Calculated properties

With rVV10, we obtain for C9H5F3MoO3 (P1, no. 1) (4 GPa) (remark: doubtful) a harmonic mean of the directional hole effective masses of 6.282 m_0.
Calculations on NbW5Mo (Fmm2, no. 42) (+1% biaxial strain parallel to (010)) with HSE03 yield a calculated electronic band gap of 0.00 eV.